{"compound": "In2CH2", "space_group": "I-4m2", "method": "r²SCAN", "hole effective mass mh* harmonically averaged over directions [mₑ]": 0.320}
{"compound": "Cd2ZnTe3", "space_group": "P3m1", "method": "PET-OMAD-S (machine-learned potential)", "mean atomic volume [Å3/atom]": 32}
{"compound": "Sr2PtSeO6", "space_group": "C2/m", "method": "GGA-PBEsol", "heat of formation [eV/atom]": -1.6}
{"compound": "FePtNi2", "space_group": "Pmm2", "system": "+1.5% uniaxial strain along [100]", "method": "GGA-PBEsol", "total magnetic moment per atom [Bohr magnetons per atom]": 1.2}
{"compound": "Fe2Co4InAl", "space_group": "R-3m", "system": "biaxially strained by +1.2% in the (0001) plane", "method": "r²SCAN+rVV10", "largest on-site spin moment [μ_B]": 2.962}
{"compound": "Ge4HfSnO8", "space_group": "P2/m", "method": "MACE-MPA-0 (machine-learned potential)", "remark": "doubtful: it relaxed to a cell whose proportions differ from the given one's by over 8%", "bulk elastic modulus [GPa]": 57}
{"compound": "ordered SnI1.5Br1.5", "space_group": "Pm", "method": "PBE+D3(BJ)", "average distance from the Sn site to its 8 nearest neighbors [Å]": 3.058}
{"compound": "TiMo", "space_group": "Pm-3m", "system": "using the WMo cell parameters", "method": "MS2", "average DOS within approximately ±0.2 eV of the Fermi level [states/eV per atom]": 1.756, "avg. Fermi velocity vF [10⁵ m/s]": 4.119}
{"compound": "ordered Hf0.8Ti0.2O2", "space_group": "C2/m", "system": "using the Hf4ZrO10 cell parameters", "method": "GGA-PBE", "remark": "doubtful", "hole effective mass mh* harmonically averaged over directions [mₑ]": 0.731}
{"compound": "molybdenum", "experiment": "C44 = 110 GPa (bcc, single crystal, 298 K)", "method": "GGA-PBEsol", "single-crystal elastic constant C44 [GPa]": 111.7}
{"compound": "Lu4ScGaAl2O12", "space_group": "R3", "method": "SevenNet-0 (machine-learned potential)", "mean atomic volume [Å3/atom]": 12}
{"compound": "NbIrCo2", "space_group": "P4/mmm", "method": "r²SCAN", "computed VBM–CBM gap [eV]": 0.0}
{"compound": "WMo3S8", "space_group": "Pmm2", "method": "GFN1-xTB (tight binding)", "remark": "doubtful: it relaxed to a cell whose proportions differ from the given one's by over 8%", "mean atomic volume [Å3/atom]": 18}
{"compound": "titanium dichloride", "system": "2D slab, using the TiS2 cell parameters", "method": "GGA-PBE", "mean NN distance [Å]": 2.499, "height difference Δz between the highest and lowest atoms [Å]": 3.075, "average distance from the Cl site to its 3 nearest neighbors [Å]": 2.499}
{"compound": "Cs2MnS2", "space_group": "Ibam", "system": "uniaxial strain ∥ [001]: +2%", "method": "GGA-PBE", "total magnetic moment per atom [Bohr magnetons per atom]": 1.0}
{"compound": "VOCl", "space_group": "Pmmn", "system": "+1.5% biaxial strain in the (001) plane", "method": "r²SCAN+rVV10", "total magnetic moment per atom [Bohr magnetons per atom]": 0.7}